DFT results

HSE06 predicts that the (F_i + H_i) complex in α-quartz SiO2 (charge -1, spin 1/2, about C1 symmetry, nucleus: O with 2 Si at 1.61 Å, 2.31 Å from the atom with the most spin) (remark: this charge is never the stable one) has an a_iso(¹⁷O) of -29.8 MHz, an anisotropic ¹⁷O hyperfine coupling constant b (A∥ = a + 2b) of -4.49 MHz, a ¹⁷O CQ of -5.54 MHz, a η of 0.15, a Voronoi spin population of the atom of 0.026 electrons and a local s-channel spin population (PAW-sphere projection) of 0.003 electrons.

HSE06 on r²SCAN geometries gives an O atom (bonded to 1 Ga and 2 Zn; to 2 Ga and 2 Zn without the defect; 2.00 Å from the defect) at an O vacancy holding one H (charge +1; as H on metal; the missing O was bonded to 1 In, 1 Ga and 2 Zn; nearest metals Ga at 2.0 Å, Zn at 2.2 Å, Zn at 2.4 Å, In at 3.0 Å and Ga at 3.1 Å) in am-InGaZnO4 (remark: such values missed their lab check; a learned potential made the glass) an oxygen-17 quadrupolar coupling C_Q of 5.43 MHz.